DFT results

* adsorbate-free Cu(110), reaction SiMe3(NMe2) → SiMe3* + NMe2* (dissociative adsorption), lateral cell area of 1.08 nm²: r²SCAN+rVV10 net Bader charge of the reacting Cu atom at the saddle point 0.16 e, net Bader charge of the reacting Si atom at the saddle point 2.49 e, net Bader charge of the reacting N atom at the saddle point -1.20 e